Formula, Space group, Theory, Remark, Result, lab value
monoclinic Cu2 Mo1 O5, C2/m, r2SCAN+U, -, ΔH_f -1.36 eV per atom, -
monoclinic Eu1 Pt1 Te5 Ti1, P21/m, r2SCAN meta-GGA, the magnetic order is undecided, largest atomic magnetic moment 6.81 μ_B; μ_0M_s 0.34 T; abs((N_↑ − N_↓)/(N_↑ + N_↓)) at E_F 70 %; min(E_non-FM) − E_FM 0.0 meV per magnetic atom, -
trigonal Li1 O6 Sb1 W1, P312, r2SCAN meta-GGA, -, ΔH_f -1.91 eV per atom, -
orthorhombic Ca2Si, -, r2SCAN+rVV10, -, computed band gap E_g 0.49 eV, band gap = 0.9 eV (298 K)
Ti3MnFe4Co4AlSi3, R3m, r2SCAN meta-GGA, -, mass density 7.01 g/cm^3; energy relative to competing phases 16 meV/atom; cohesive energy E_c 5.05 eV per atom; density of states at the Fermi level 0.28 per eV per atom, -
trigonal Ga1 Mo1 Sb1 Se5, P3, r2SCAN+rVV10, -, magnetic moment per atom 0.00 μB per atom, -
tetragonal C1 Mn3 Nb3, I41md, r2SCAN meta-GGA, -, magnetic moment per atom 0.32 μB per atom, -
hexagonal Al3 C3 Tm1, P63/mmc, HSE06 hybrid DFT, 4f levels left out, computed minimum direct energy gap 1.92 eV, -
LiCuMgCrO4, P2/m, r2SCAN+U, -, computed band gap E_g 1.02 eV, -
orthorhombic Bi2 Cu1 In1 O6, Pbca, HSE06+D3, -, computed band gap E_g 1.38 eV, -
monoclinic Al1 N5 Si3, P21/m, r2SCAN meta-GGA, -, mass density 3.12 g/cm^3; energy relative to competing phases 70 meV/atom; cohesive energy E_c 5.91 eV per atom, -
NiPd4Se, Cmmm, DFT (PBEsol), -, mass density 10.35 g/cm^3; energy relative to competing phases 88 meV/atom; density of states at the Fermi level 1.15 per eV per atom, -